With LAK on r2SCAN geometries, we obtain for an O atom (bonded to 1 In, 1 Ga and 2 Zn; 3.20 Å from the defect) at interstitial H (charge +1; as a hydroxyl; nearest metals Ga at 2.4 Å, Ga at 2.6 Å, Zn at 2.6 Å, Zn at 2.9 Å and Ga at 3.0 Å) in reduced-density amorphous InGaZnO4 (ρ = 5.53 g cm⁻³) (remark: such values missed their lab check; a learned potential made the glass) a ¹⁷O QCC (C_Q) of 2.36 MHz.